Q: What does r2SCAN+rVV10 give for MgNi₂Al (space group P4/mmm, tetragonal) (+2.25% uniaxial deformation along [110], cell otherwise fixed)?
A: The density of states within about 0.2 eV of the Fermi level is 0.543 states/eV per atom, the mean Fermi velocity is 4.872 10⁵ m/s, the energy relative to the unstrained cell is 4.505 meV/atom and the uniaxial stress, positive in tension is 5.090 GPa.

Q: What does vdW-DF give for CaPdAgZn (space group R3m, rhombohedral)?
A: The density of states within about 0.2 eV of the Fermi level is 0.386 states/eV per atom and the mean Fermi velocity is 8.336 10⁵ m/s.

Task: estimate the PBEsol+U+SOC result for Y2N (space group R-3m).
Answer: density of states within about 0.2 eV of the Fermi level 0.896 states/eV per atom

Task: estimate the r2SCAN-L result for SrLaAgSn (space group F4̄3m, cubic).
Answer: density of states within about 0.2 eV of the Fermi level 0.473 states/eV per atom and mean Fermi velocity 3.258 10⁵ m/s